First-principles data

AgAlGeS4 in I-4 by PBEsol (remark: without LO-TO splitting) -> top zone-centre optical mode 428 cm⁻¹
Pb₂CdSnTe₄ in P4mm, #99, under biaxial strain of -1.6% in the (110) plane by PET-OMAD-S (machine-learned potential) (remark: without LO-TO splitting) -> top zone-centre optical mode 126 cm⁻¹
Rh₃NiGa₂ in Cmmm, #65 by SevenNet-l3i5 (machine-learned potential) (remark: without LO-TO splitting) -> top zone-centre optical mode 221 cm⁻¹
CaIrAu in Imma, #74 by PBEsol (remark: without LO-TO splitting) -> top zone-centre optical mode 217 cm⁻¹
InAl₅As₃Sb₃ in P3m1, #156, under biaxial strain of -1% in the (112̄0) plane by PBEsol (remark: without LO-TO splitting) -> top zone-centre optical mode 372 cm⁻¹
BeOsSi in I4mm by r2SCAN (remark: without LO-TO splitting) -> top zone-centre optical mode 587 cm⁻¹
ordered InP₀.₈Sb₀.₂ in R3m, #160 by PBEsol (remark: without LO-TO splitting) -> top zone-centre optical mode 318 cm⁻¹
AlGa3GeO8 in Cm by PBEsol (remark: without LO-TO splitting) -> top zone-centre optical mode 800 cm⁻¹